| Formula | Symmetry | System | Functional | Remark | Result |
|---|---|---|---|---|---|
| reaction Al(Me-amd)I2* → AlI2* + Me-amd* on Al-terminated θ-CuAl2(001) | - | Me-amd: N,N'-dimethylacetamidinate | r2SCAN+rVV10//rev-vdW-DF2 | this method puts whole depositions too far uphill | reaction energy for separately adsorbed reactants and products 0.23 eV |
| amorphous Si₃N₄ with 4.3×10¹⁴ cm⁻² NH₂ and 4.3×10¹⁴ cm⁻² NH | - | reaction [C4H10O3Si]H* + HfCl4 → [C4H10O3Si]HfCl3* + HCl at a full inhibitor layer of butyltrihydroxysilane (bound by Si(nBu)(OH)3 + NH2* → SiC4H11O3* + NH3; 3.4 per nm²), in-plane cell area 1.16 nm², pressure of the gas 10 Pa | transition-state theory on ωB97M-V//r2SCAN+rVV10 | not checked against measurements; from a constrained structure, not a true saddle; its edge-sharing tetrahedra may be unusually reactive; one patch of a glass that a learned potential made; the slab has a lower form; the top may be a constrained point on the way into the layer; with estimated vibrations | log₁₀ of the net reaction rate per surface site (s⁻¹) at 150 °C, side reactions ignored 3.2; log₁₀ of the net reaction rate per surface site (s⁻¹) at 250 °C, side reactions ignored 3.7; log₁₀ of the net reaction rate per surface site (s⁻¹) at 350 °C, side reactions ignored 3.2 |
| gas-phase protolysis RhCp(CO)2 + HCl → RhCl(CO)2 + CpH | - | - | ωB97X-D3(BJ) | - | Rh–C bond distance (reacting bond, first reactant) 2.23 angstrom; Mayer bond index for the Rh-C bond that reacts in the first reactant 1.68; Rh Hirshfeld charge (first reactant) 0.21 e; internuclear distance of the reacting H–Cl bond in the second reactant 1.28 angstrom; Mayer bond index for the H-Cl bond that reacts in the second reactant 0.99 |
| non-crystalline In-Ga oxide of metal composition In:Ga = 3:1 | - | In atom (neighbours O at 2.02, 2.11, 2.11 and 2.19 Å; nearest metal Ga at 3.07 Å; 2.5 Å from the defect) at an O vacancy (charge +2; the missing O was bonded to 3 In; nearest metals In at 2.3 Å, In at 2.5 Å, In at 2.6 Å, In at 2.6 Å and Ga at 3.5 Å) | r2SCAN ΔSCF | not checked against measurements; a learned potential made the glass; without the cell's charged background, about 0.2 eV higher per unit of positive charge | In 3d chemical shift in binding energy, referenced to the average of all In sites in the defect-free film 0.30 eV |
| low-density amorphous InGaZnO₄ (5.53 g/cm³) | - | Ga atom (with a share of the trapped electrons; neighbours O at 1.84, 1.85 and 1.89 Å; nearest metal Zn at 2.57 Å; 1.68 Å from the defect) at an O vacancy (charge 0; the missing O was bonded to 1 In, 1 Ga and 1 Zn; nearest metals Zn at 1.4 Å, Ga at 1.7 Å, In at 1.9 Å, Zn at 2.8 Å and Zn at 3.4 Å) | LAK ΔSCF on r2SCAN geometries | not checked against measurements; a learned potential made the glass | Ga 2p chemical shift in binding energy, referenced to the average of all Ga sites in the defect-free film -0.54 eV |
| tetragonal BaTiO₃ | - | Ru dopant on a Ba site | G₀W₀@r2SCAN + r2SCAN relaxation energies | the perfect host is probably unstable at 0 K; less sure for a partly filled d or f shell; a charge may not be stable; the host's gap is unsure; not converged with the cell's size; not checked against measurements | charge-state transition level (1-/2-) referenced to the VBM 3.13 eV |
| SiHBr₃* on Si-terminated C54-TiSi₂(111) | - | - | rev-vdW-DF2 | some starts fell apart, so it may be short-lived | change in zero-point energy upon adsorption 0.02 eV; q_Bader(ads) -0.03 e; adsorption-induced work function shift Δφ for a surface area of 1.36 nm² per adsorbate -0.24 eV; ω_max of the adsorbate (harmonic) 2211 cm^-1 |
| the gas-phase ion-pair formation e⁻ + PtOBr → PtBr⁺ + O⁻ + e⁻ | - | - | r2SCAN-D4//ωB97X-D3(BJ) | not checked against measurements; a ground state's spin is unsure | 0 K thermochemical threshold energy 12.30 eV |
| α-quartz SiO₂ | P3₂21 | Al dopant on a Si site next to an interstitial F atom, charge -1, spin 1/2, about C1 symmetry, nucleus: Si with 4 O at 1.63 to 1.70 Å and 1 F at 1.75 Å, 1.7 Å from the atom with the most spin | HSE06 | the isotropic part lacks core polarization | A_iso(²⁹Si) 29.2 MHz; ²⁹Si dipolar hyperfine coupling T (A∥ = a_iso + 2T) -1.24 MHz |
| gaseous Si(OH)2 | - | name: dihydroxosilicon | ωB97X-D3(BJ) | - | ZPE 0.771 eV; smallest harmonic wavenumber 331 cm^-1; highest normal-mode frequency (harmonic) 3901 cm^-1 |
| SnF₄(s) | I4/mmm | etch reaction SnF4(s) + 2 Hhfac(g) → SnF2(hfac)2(g) + 2 HF(g) | HSE06-D3(BJ)//r2SCAN+rVV10 | only r2SCAN+rVV10 has a lab check's verdict | overall reaction energy, normalized per atom removed 1.07 eV |
| monovacancy on the (310) surface of bcc tungsten | - | bulk-truncated surface | r2SCAN + transition-state theory with r2SCAN vibrations | this method missed its lab check on pure metals' adatoms | log10 of the defect diffusion coefficient along [001] in cm²/s at 300 °C -20.4; log10 of the surface mass-transport diffusivity δD (cm³/s) at 100 °C along [001] -42.2; log10 of the surface mass-transport diffusivity δD (cm³/s) at 300 °C along [001] -31.0; log10 of the surface mass-transport diffusivity δD (cm³/s) at 400 °C along [001] -27.9 |
| bare Al(111) | - | O atom (in MoO2; bonded to Mo, and to 2 Al of the surface; one of 2 alike) of the adsorbed product of the step MoO2Cl* → MoO2* + Cl* (earlier: MoO2Cl2 dissociates at its bond to Cl), coverage 0.91 per nm² | r2SCAN+rVV10 | the product may have lower forms | O–Mo bond length 2.35 angstrom; minimum O–Al bond distance to the substrate 1.72 angstrom; longest adsorbate–surface O–Al bond 1.73 angstrom; height above the topmost non-hydrogen atom of the adsorbate-free surface 0.9 angstrom |
| bare NiO(100) | - | reaction Ni* + WCl6(g) → [1 W in Ni's place, with 4 Cl adsorbed]* + NiCl2(g) at a top Ni atom (originally bonded to 5 O), 1.38 nm² cell | r2SCAN+rVV10 | not checked against measurements; another spin state is close in energy | energy of reaction for the conversion -2.39 eV |
| zinc-blende ZnSe | F-43m | interstitial H, charge +1, C3v symmetry, atom: the defect's H, with 1 Se as neighbours | r2SCAN | - | single-atom spring constant k_max along the stiffest direction with all other atoms clamped 19.7 eV/Å²; middle eigenvalue of the on-site force-constant matrix with all other atoms held fixed 0.44 eV/Å²; on-site IFC (softest axis, other atoms fixed) 0.43 eV/Å²; harmonic zero-point energy difference (H minus D) 54 meV |
| wz-AlN:Zn,Si with 16.7% Zn and 16.7% Si as percentages of all cation sites | - | unstressed, disorder represented by a single Al₃₂Zn₈Si₈N₄₈ quasirandom cell | r2SCAN+rVV10 | not checked against measurements | lattice parameter a 3.098 angstrom; lattice constant c 4.998 angstrom |
| rock salt GaN with compensating vacancies on 4.17% of the cation sites and compensating vacancies on 4.17% of the N sites | - | stress-free, Ga46N46 cell | r2SCAN+rVV10 | - | effective coordination number (ECN) of Ga 5.4; average first-shell bond length of Ga 2.074 angstrom; effective coordination number (ECN) of N 5.3; average first-shell bond length of N 2.074 angstrom |
| free-standing Hf₀.₅Zr₀.₅O₂ slab (parent phase: polar orthorhombic Pca21, orientation: (101), cation layers: 8) | - | c-axis polarization, plane-by-plane Hf/Zr alternation, 1 extra Cl⁻ on the + surface and as many extra H⁺ on the − surface per 37 Å² cell | one-shot HSE06 on r2SCAN+rVV10 orbitals and geometries | not checked against measurements; sensitive to the arrangement of H | IP − IP_bare (each from the bulk valence band edge and averaged over both faces) 0.10 eV |
| Pd₃Tl₂S₂ | R3̄m | r2SCAN-relaxed structure | r2SCAN | - | ⟨v_F⟩ 4.23 ×10⁵ m/s |
| monoclinic Ga₂O₃ | - | O interstitial next to an O interstitial, charge +1, spin 1/2, about C1 symmetry, nucleus: O with 1 O at 1.31 Å and 1 Ga at 2.02 Å, part of the defect and with the most spin | HSE06 | this charge is never the stable one | ¹⁷O A_iso -48.0 MHz; electron–nuclear dipolar coupling constant T for ¹⁷O (A∥ = A_iso + 2T) -95.1 MHz; e²qQ/h for ¹⁷O 15.1 MHz; η_EFG 0.86; atomic spin population (Voronoi partitioning) 0.529 electrons; PAW-sphere s spin population of the atom 0.009 electrons |
| N-doped amorphous In-Zn-O (one N_O, In:Zn = 1:2) | - | mean of the values at the individual sites | r2SCAN | a learned potential made the glass; not checked against measurements, and a related check on crystals missed | reaction energy E_r for occupying the vacant O site from ½N₂ (charge state going from 0 to -1, electron chemical potential at the CBM, negative if downhill) 1.09 eV; reaction energy E_r for occupying the vacant O site from ½N₂ (charge state going from +2 to -1, electron chemical potential at the CBM, negative if downhill) 1.63 eV |
| B-Ta₂O₅ | - | Cl dopant on an O site, Wyckoff position 4e, coordinated by 2 Ta at 1.91 Å on average | HSE06 | this method missed its lab check on levels | ZPL position for hole capture by a center of charge 0 4.54 eV; relaxation energy for hole capture in charge state 0 0.66 eV; average phonon energy for hole capture in charge state 0 80 meV; Huang–Rhys factor (lower bound) for hole capture in the 0 charge state 8.2; classical barrier ΔE_b for non-radiative hole capture in the 0 charge state 5.71 eV; PL peak position for radiative hole capture by the 0 charge state 3.88 eV |
| F on O's site in amorphous In-Ga-Zn oxide (In:Ga:Zn = 1:1:2) | - | at an O site originally bonded to Zn at 1.94 Å, Zn at 2.00 Å, In at 2.12 Å, Ga at 2.14 Å, Fermi level at the conduction band minimum, against ½F2 and ½O2 | DD-PBE0 | a learned potential made the glass; not checked against measurements; one site in one model; includes a lasting rearrangement of the glass | ΔE_f (charge +1) -0.12 eV |
| otherwise Br-passivated Si(001)-2×1 surface | - | reaction SiH4(g) → SiH3* + H* (dissociative adsorption) at the two atoms of one dimer (bare Si and bare Si), A = 2.36 nm² per surface cell | HSE06-D3(BJ)//r2SCAN+rVV10 with a ωB97M-V cluster correction | r2SCAN+rVV10 missed its lab check on barriers | E_a (relative to the adsorbed state) 0.36 eV; saddle-point energy relative to the separated reactants -0.28 eV; activation energy for the back reaction 2.15 eV; overall kinetic barrier (largest cumulative energy climb between any state and a later one) 0.36 eV |
| C at the asymmetric 61.9° grain boundary (1 -5 5)/(-7 -1 1) (Σ17) in bcc Mo | - | lowest-energy structure located, 5.64 solutes per nm² | PBEsol | not checked against measurements; a lower structure may exist | average E_seg per solute atom with respect to the preferred site in bulk Mo, negative if bound -2.11 eV |
| additional H atom in a-Ta₅₀N₃₂O₁₈ | - | in one cell, at the highest saddle of the easiest endless path, with nearby atoms Ta 1.75, Ta 1.77, N 1.89 Å away | r2SCAN | a learned potential made the glass | imaginary vibrational frequency of H in the fixed host (lowest of three modes) 468 cm⁻¹; ν_2 of H (fixed host, ν_1 ≤ ν_2 ≤ ν_3) 1348 cm^-1; H vib. freq. (highest of 3, fixed host) 2221 cm^-1 |
| AlB2-type NbB₂ | P6/mmm | - | RPBE | not checked against measurements | a-axis Drude plasma energy squared 67.3 eV²; ħ²ω_p² (Drude, E ∥ c) 71.8 eV² |
| dissociative electron attachment to gas-phase SiCl₂Br yielding SiCl₂⁻ + Br | - | - | ωB97M-V//ωB97X-D3(BJ) | not checked against measurements | 0 K thermochemical threshold energy 0.86 eV |
| otherwise H-covered Si(001)-2×1 | - | reaction AsH2C(CH3)3(g) → AsHC(CH3)3* + H* (dissociative adsorption) at the two atoms of one dimer (bare Ge and bare Ge), 2.36 nm² cell | r2SCAN+rVV10 | - | change in activation energy on including ZPE, with the adsorbed state as the initial state -0.08 eV; zero-point vibrational contribution to the energy of the activated complex, relative to the separated reactants -0.05 eV; ΔZPE_ads before reaction 0.03 eV; difference in zero-point energy between the product and the separated reactants (product minus reactants) 0.01 eV |
| the gas-phase reaction AuMe3(NH3) → AuMe3 + NH3 | - | - | a collision-limit estimate on r2SCAN-D4//PBE0-D3(BJ) | not checked against measurements | log10(k∞,max/s⁻¹) at 200 °C 5.3; log10(k∞,max/s⁻¹) at 300 °C 7.4; log10(k∞,max/s⁻¹) at 400 °C 8.9 |
| dissociative ionization of gaseous P(NH₂)₃ by electron impact to give P(NH₂)₂ + NH₂⁺ + 2 e⁻ | - | - | r2SCAN-D4//ωB97X-D3(BJ) | not checked against measurements | 0 K thermochemical threshold energy 14.33 eV |
| adsorption of HF on fluorinated wurtzite ZnO(0001) carrying 5.6 bridging F per square nanometre | - | non-dissociative adsorption, θ = 0.92 nm⁻² | HSE06-D3//r2SCAN+rVV10 | not checked against measurements; the slab has an unscreened polarization field; a bond of the surface opens | adsorption energy, negative when adsorption is favourable -0.93 eV |